Simulation summary

When Te substituting for As (next to 3 Al and 1 In) in In2Al2AsSb3 in Cm (1 in 6) is calculated with GGA-PBEsol (remark: doubtful), the energy of substitution is 0.23 eV.

We ran SCAN on the (010) face of monoclinic Mg6SSe5 in C2/m, monoclinic (5.7 Å film) and found that its ionization potential (IP) is 4.78 eV.